Computed values

La3Ni3Zn in Cmcm
functional: DFT-PBE
net magnetization: 0.00 Bohr magnetons per atom

Bi2FeAlO6 in R3
functional: DFT-PBEsol
remark: not the ground state
net magnetization: 0.50 Bohr magnetons per atom

PbTi2ZrO6 in P4/mmm
functional: DFT-r2SCAN
net magnetization: 0.17 Bohr magnetons per atom

Bi2MnCd in P4/nmm
functional: DFT-PBEsol
net magnetization: 0.00 Bohr magnetons per atom

CoCr3S4Br4, atomically thin sheet
functional: DFT-PBE
net magnetization: 0.75 Bohr magnetons per atom

VTl5F9 in Pmc2_1
functional: PBE+U
net magnetization: 0.07 Bohr magnetons per atom

ZnMnO2 in P3m1, antiferromagnetic order between adjacent (10-10) planes
functional: PBE+U
net magnetization: 0.00 Bohr magnetons per atom

VSnSe4, sheet, +2% uniaxial strain in its plane, at right angles to a shortest lattice vector, other dimensions held
functional: DFT-PBEsol
remark: doubtful
net magnetization: 0.12 Bohr magnetons per atom

Sn2CoMn in Fm-3m, -2.4% equibiaxial strain in (111)
functional: DFT (LDA)
remark: not the ground state
net magnetization: 0.00 Bohr magnetons per atom

FeRuSc2O6 in R3
functional: LDA+U
remark: doubtful
net magnetization: 0.40 Bohr magnetons per atom

Co2GdGeSi in I4mm
functional: DFT-PBEsol
net magnetization: 1.42 Bohr magnetons per atom

CoMgGeO4 in Imma, +0.5% equibiaxial strain in (010)
functional: DFT-HSE06
net magnetization: 0.00 Bohr magnetons per atom

ReVRbO6 in Ima2
functional: DFT-r2SCAN
net magnetization: 0.11 Bohr magnetons per atom

CuMn3As2 in P4mm, ε = +3.6% along [110], all other strain components zero
functional: DFT-PBEsol
net magnetization: 1.12 Bohr magnetons per atom

VSeTe in P-3m1, ordered P-3m1 structure with 10% unlike-atom pairs
functional: PBE+D3(BJ)
net magnetization: 0.29 Bohr magnetons per atom

dicobalt germanide in Pnma, +2% equibiaxial strain in (010)
functional: PW91
net magnetization: 0.31 Bohr magnetons per atom